When YLu3O6 [Cm] is calculated with MACE-MPA-0 (machine-learned potential), the ΔH_mix relative to Y₂O₃ (P3̄m1) and Lu₂O₃ (P3̄m1) is 4.739 meV atom⁻¹.